{"formula": "pristine Si₀.₅Ge₀.₅(100) in the p(2×2) asymmetric-dimer configuration", "case": "one impact of a neutral 5 eV H atom, projectile launched perpendicular to the surface, aimed to miss top-layer germanium by 0.80 Å and germanium 1.5 Å deep by 1.81 Å, 0 K substrate, depths taken from the highest host atom, negative above it", "xc": "r²SCAN molecular dynamics", "remark": "one trajectory, not a mean", "slab KE at t = 80.1 fs [eV]": 0.10}
{"formula": "3C-SiC", "sg": "F4̄3m", "case": "substitutional Co on the Si site, 3C polytype, charge -2, spin 3/2, about Td symmetry, nucleus: C with 3 Si at 1.82 Å and 1 Co at 2.02 Å, 2.02 Å from the atom with the most spin, mean of 4 alike", "xc": "PBEsol on HSE06 geometries", "¹³C isotropic hyperfine parameter a_iso [MHz]": -1.73, "dipolar ¹³C hyperfine coupling constant T (A∥ = a_iso + 2T) [MHz]": 2.87, "N↑ − N↓ in the atom's Voronoi cell [electrons]": 0.101}